{"compound": "AgGaS₂", "space_group": "Pmn2₁", "system": "(010) facet, 15.8 Å thin film", "method": "HSE06", "specific surface energy [J/m2]": 0.24}
{"compound": "NaAgN₂O₄", "space_group": "Fdd2", "system": "(100) facet, 7.7 Å thin film", "method": "PBEsol", "specific surface energy [J/m2]": 0.11}
{"compound": "Ni₄Zn", "space_group": "I4/m", "system": "(101) facet, 8.9 Å thin film", "method": "optPBE-vdW", "remark": "doubtful: it includes the strain energy of another functional's geometry", "specific surface energy [J/m2]": 2.27}
{"compound": "Sc₃Ir₂Cu", "space_group": "P4/mmm", "system": "(110) facet, 4.4 Å thin film", "method": "HSE03+SOC", "remark": "doubtful: it includes the strain energy of another functional's geometry", "specific surface energy [J/m2]": 1.56}
{"compound": "zincblende AlAs", "space_group": "F4̄3m", "system": "(110) facet, 8.0 Å thin film", "method": "SCAN", "remark": "doubtful: it includes the strain energy of another functional's geometry", "specific surface energy [J/m2]": 0.87}
{"compound": "BaCuSi", "space_group": "P213", "system": "(001) surface, 9.8 Å film", "method": "r2SCAN+SOC", "remark": "doubtful: it includes the strain energy of another functional's geometry", "specific surface energy [J/m2]": 0.76}
{"compound": "KScO₂", "space_group": "P6₃/mmc", "system": "(112̄0) facet, 8.0 Å thin film", "method": "HSE06", "specific surface energy [J/m2]": 1.02}
{"compound": "Nb5Mo4Ru", "space_group": "P4/mmm", "system": "(110) surface, 4.5 Å film", "method": "HSE06", "remark": "doubtful: it includes the strain energy of another functional's geometry", "specific surface energy [J/m2]": 2.85}
{"compound": "Pt₂Au₂Cu₃", "space_group": "P1̄", "system": "(010) facet, 10.7 Å thin film", "method": "r2SCAN+SOC", "remark": "doubtful: it includes the strain energy of another functional's geometry", "specific surface energy [J/m2]": 1.44}
{"compound": "Pd₄Au₃", "space_group": "Immm", "system": "(010) facet, 9.9 Å thin film", "method": "MACE-MPA-0 (machine-learned potential)", "specific surface energy [J/m2]": 1.38}
{"compound": "TiVAl2", "space_group": "I4/mmm", "system": "(100) surface, 5.8 Å film", "method": "r2SCAN+D3(BJ)-ATM", "remark": "doubtful: the cells may be in different spin or electronic states, so their differences needn't come from the stated change", "specific surface energy [J/m2]": 1.99}
{"compound": "GaAl4P4As", "space_group": "Imm2", "system": "(010) surface, 9.7 Å film", "method": "r2SCAN", "specific surface energy [J/m2]": 1.02}
{"compound": "Al2Te3", "space_group": "Cc", "system": "(010) surface, 6.3 Å film", "method": "LDA", "remark": "doubtful: it includes the strain energy of another functional's geometry", "specific surface energy [J/m2]": 0.44}
{"compound": "Rh₅Pd", "space_group": "P4/mmm", "system": "(110) facet, 7.6 Å thin film", "method": "MACE-MPA-0 (machine-learned potential)", "specific surface energy [J/m2]": 2.17}
{"compound": "α-OsP₄", "system": "(010) facet, 18.7 Å thin film", "method": "HSE06", "specific surface energy [J/m2]": 1.72}
{"compound": "Ta₂Mo₃", "space_group": "P4/mmm", "system": "(110) facet, 9.0 Å thin film", "method": "r2SCAN", "specific surface energy [J/m2]": 2.93}
{"compound": "Al₂GaB₃N₆", "space_group": "P31m", "system": "(101̄0) facet, 8.6 Å thin film", "method": "LDA", "remark": "doubtful: it includes the strain energy of another functional's geometry", "specific surface energy [J/m2]": 1.22}
{"compound": "Co2PtNiCu4", "space_group": "P3m1", "system": "(11-20) surface, 5.1 Å film", "method": "HSE06", "remark": "doubtful: it includes the strain energy of another functional's geometry", "specific surface energy [J/m2]": 1.58}
{"compound": "MgPtIn₄", "space_group": "I4/mcm", "system": "(100) facet, 10.3 Å thin film", "method": "HSE06", "remark": "doubtful: it includes the strain energy of another functional's geometry", "specific surface energy [J/m2]": 0.69}
{"compound": "Nb₄WGe₃", "space_group": "I4/mcm", "system": "(101) facet, 11.4 Å thin film", "method": "LDA", "remark": "doubtful: it includes the strain energy of another functional's geometry", "specific surface energy [J/m2]": 2.31}
{"compound": "CaPtAs", "space_group": "Pmc2₁", "system": "(110) facet, 7.8 Å thin film", "method": "r2SCAN", "specific surface energy [J/m2]": 1.18}
{"compound": "HfSbTe", "space_group": "Immm", "system": "(100) surface, 3.8 Å film", "method": "r2SCAN", "specific surface energy [J/m2]": 0.81}
{"compound": "La2PdGa10", "space_group": "I4/mmm", "system": "(101) surface, 12.9 Å film", "method": "HSE06", "remark": "doubtful: it includes the strain energy of another functional's geometry", "specific surface energy [J/m2]": 0.87}
{"compound": "AgCu9", "space_group": "P4/mmm", "system": "(110) surface, 7.3 Å film", "method": "r2SCAN", "specific surface energy [J/m2]": 1.55}